DFT results

crystal & method & remark & result \\
\hline
H interstitial in amorphous In-Ge-O (In:Ge = 5:1) & HISS & a learned potential made the glass; not checked against measurements & site-to-site standard deviation of the charge transition level ε(+1/-1) with the -1 state restricted to the hydride 0.22 eV \\
oxygen vacancy in amorphous In–Nb–O (In:Nb = 5:1) & DD-PBE0 & a learned potential made the glass; not checked against measurements; single trapped electrons weren't searched, and may be lower in hybrids; at some sites another trap is over 1 eV lower & standard deviation over sites of the +2/0 transition level, both charges at one site 0.30 eV \\
H_O (one H on an O site) in amorphous In-Sn-Zn oxide with In:Sn:Zn = 1:1:1 & DFT (r2SCAN) & a learned potential made the glass; not checked against measurements; the RPA puts such levels lower in energy; some of its traps are shallow in r2SCAN, and may ionise in a larger cell; at some sites another trap is over 1 eV lower & site-to-site variation (standard deviation) of the +1/-1 defect level 0.40 eV; standard deviation of the (+1/-1) charge transition level over sites, after any downhill hop in each charge state 0.30 eV \\